Formula, Case, Theory, Remark, Ionization energy [eV]
MoWO6, two-dimensional (2D) nanosheet, TASK, doubtful, 8.66
Ge3TeSeS4, two-dimensional (2D) nanosheet, rSCAN, doubtful, 5.98
ScSb3Se4Te2, "two-dimensional (2D) nanosheet, uniaxial strain ε_yy = +3%, y in-plane and ⊥ shortest lattice vector", DFT (r2SCAN), doubtful, 5.89
ZrS2, sheet, hybrid DFT (HSE06), -, 7.06